| Crystal | Symmetry | System | Functional | Remark | Result | lab value |
|---|---|---|---|---|---|---|
| C | Fd-3m | +1.6% uniaxial strain along [001] | GFN1-xTB (tight binding) | - | hole mass (harmonic mean over directions) 0.423 m_e; energy relative to the unstrained cell 4.255 meV/atom; uniaxial stress, positive in tension 15.35 GPa | unstrained C (diamond, Fd-3m): hole mass 0.75 m_e (298 K) |
| InP | - | -1.5% biaxial strain in the (001) plane | RPBE | - | hole mass (harmonic mean over directions) 0.100 m_e; energy relative to the unstrained cell 3.420 meV/atom; mean in-plane stress, positive in tension -1.312 GPa | unstrained InP (zincblende, F-43m): hole mass 0.6 m_e |
| ZrLi2N2 | P-3m1 | +0.8% biaxial strain in the (0001) plane | r2SCAN meta-GGA | - | hole mass (harmonic mean over directions) 0.516 m_e; energy relative to the unstrained cell 1.942 meV/atom; mean in-plane stress, positive in tension 3.585 GPa | - |
| NaNCO | R3m | - | r2SCAN meta-GGA | - | hole mass (harmonic mean over directions) 2.329 m_e | - |
| cubic CdS | F-43m | at 8 GPa | r2SCAN meta-GGA | - | hole mass (harmonic mean over directions) 0.348 m_e | CdS (P63mc) at ambient pressure: hole mass 0.8 m_e (density-of-states) |
| cubic BAs | F-43m | +3% uniaxial strain along [111] | DFT-LDA | - | hole mass (harmonic mean over directions) 0.239 m_e | - |
| Ruddlesden-Popper SnBa2O4 | I4/mmm | - | WC | doubtful | hole mass (harmonic mean over directions) 1.762 m_e | - |
| β-Li3Sb | - | +5.4% shear strain between [001] and [110] | DFT (PBEsol) | - | hole mass (harmonic mean over directions) 0.280 m_e; energy relative to the unstrained cell 7.878 meV/atom; shear stress 2.724 GPa | - |
| antifluorite Na2Se | - | at 3 GPa | DFT (PBEsol) | doubtful | hole mass (harmonic mean over directions) 0.726 m_e | - |
| TiSi3C4 | P-4m2 | +2% biaxial strain in the (001) plane | GFN1-xTB (tight binding) | doubtful | hole mass (harmonic mean over directions) 1.389 m_e | - |
| CuAu-ordered GaAlN2 | P-4m2 | +2.4% biaxial strain in the (001) plane, other dimensions held | LAK | - | hole mass (harmonic mean over directions) 0.555 m_e; energy relative to the unstrained cell 14.95 meV/atom; mean in-plane stress, positive in tension 9.685 GPa | - |
| zinc-blende GaP | F-43m | - | DFT (PBE) | - | hole mass (harmonic mean over directions) 0.213 m_e | hole mass 0.6 m_e (cubic) |
| beta-SiC | - | +3% biaxial strain in the (110) plane, other dimensions held | DFT (PBE) | - | hole mass (harmonic mean over directions) 0.482 m_e; energy relative to the unstrained cell 29.96 meV/atom; mean in-plane stress, positive in tension 15.00 GPa | unstrained SiC (3C, F-43m): hole mass 0.45 m_e |
| cubic antiperovskite K3IO | - | - | GLLB-SC | - | hole mass (harmonic mean over directions) 2.038 m_e | - |
| CaCP2 | R-3m | - | GLLB-SC | - | hole mass (harmonic mean over directions) 0.347 m_e | - |
| TiSiC2 | P3m1 | +1% uniaxial strain along [0001] | DFT-LDA | - | hole mass (harmonic mean over directions) 0.303 m_e; energy relative to the unstrained cell 0.339 meV/atom; uniaxial stress, positive in tension 1.100 GPa | - |
| GaSrSiH | P3m1 | -1% biaxial strain in the (0001) plane | DFT (PBE) | - | hole mass (harmonic mean over directions) 0.557 m_e; energy relative to the unstrained cell 2.242 meV/atom; mean in-plane stress, positive in tension -1.675 GPa | - |
| clausthalite (PbSe) | - | +2.4% uniaxial strain along [001] | DFT (PBEsol) | doubtful: the gap is so narrow that the bands may be inverted | hole mass (harmonic mean over directions) 0.099 m_e | unstrained PbSe (Fm-3m): hole mass 0.34 m_e (300 K) |
| CsCl-type KI | - | - | DFT-LDA | - | hole mass (harmonic mean over directions) 0.671 m_e | - |
| zinc-blende ZnS | - | - | DFT-LDA | - | hole mass (harmonic mean over directions) 0.347 m_e | hole mass 0.59 m_e (zincblende, 300 K) |
| AlCaSiH | P3m1 | on the lattice of SrAlSiH | DFT (PBEsol) | doubtful: the gap is so narrow that the bands may be inverted | hole mass (harmonic mean over directions) 0.358 m_e | - |
| Al3BN2P2 | P-4m2 | - | DFT-LDA | doubtful: the gap is so narrow that the bands may be inverted | hole mass (harmonic mean over directions) 0.415 m_e | - |
| Li4ClF3 | Pm-3m | - | DFT (PBEsol) | - | hole mass (harmonic mean over directions) 1.234 m_e | - |
| AlSb | - | +3.6% shear strain between [001] and [110] | DFT (PBE) | - | hole mass (harmonic mean over directions) 0.167 m_e; energy relative to the unstrained cell 4.446 meV/atom; shear stress 1.308 GPa | unstrained AlSb (F-43m): hole mass 0.4 m_e (mean value) |
| α-GeTe | - | -1% uniaxial strain along [1-100] | DFT (PBEsol) | doubtful: the gap is so narrow that the bands may be inverted | hole mass (harmonic mean over directions) 0.120 m_e | GeTe (R3m): hole mass 0.3 m_e (2e+20 carriers per cm³, density-of-states) |
| rock-salt CsF | Fm-3m | -2% biaxial strain in the (001) plane | r2SCAN meta-GGA | - | hole mass (harmonic mean over directions) 1.774 m_e; energy relative to the unstrained cell 5.117 meV/atom; mean in-plane stress, positive in tension -1.381 GPa | - |
| KInSe2 | I4/mcm | - | DFT (PBEsol) | - | hole mass (harmonic mean over directions) 0.777 m_e; shear modulus (Hill average) 13.70 GPa; Young's modulus (Hill average) 34.34 GPa; elastic constant C11 40.43 GPa; elastic constant C12 11.99 GPa | - |
| ZnTe | - | - | DFT (PBEsol) | - | hole mass (harmonic mean over directions) 0.182 m_e | hole mass 0.65 m_e (298 K) |
| wurtzite Si0.5Ge0.5 | P6_3mc | -2.4% biaxial strain in the (0001) plane | GFN1-xTB (tight binding) | - | hole mass (harmonic mean over directions) 0.282 m_e; energy relative to the unstrained cell 14.57 meV/atom; mean in-plane stress, positive in tension -4.357 GPa | - |
| antifluorite Rb2Te | Fm-3m | - | DFT (PBEsol) | doubtful | hole mass (harmonic mean over directions) 2.156 m_e | - |
| AlYN2 | P3m1 | - | revTPSS | - | hole mass (harmonic mean over directions) 1.863 m_e | - |
| WCaO4 | I4_1/a | - | DFT (PBEsol) | doubtful | hole mass (harmonic mean over directions) 2.080 m_e | - |